clean (100) surface of copper, surface Cu atom (bonded to 8 Cu, and to N of the adsorbate; 0.2 Å above the adsorbate-free surface's top heavy atom; one of 3 alike) beside reacted Sn(NMe2)4 (split into C6H18N3Sn (on Cu) and C2H6N (on Cu)), 0.99 nm⁻² coverage; r2SCAN ΔSCF on r2SCAN+rVV10 geometries (remark: its lab check passed, but had no case like this; other products may be lower); BE(Cu 2p3/2) relative to the Fermi edge with single-line experimental calibration 932.40 eV; copper 2p3/2 core-electron binding energy shift (ΔCEBE) from the same level in the substrate -0.40 eV; Cu 2p3/2 CLS in the initial-state approximation, relative to the substrate peak -0.37 eV; final-state term of ΔE_B(Cu 2p3/2) relative to the substrate peak -0.03 eV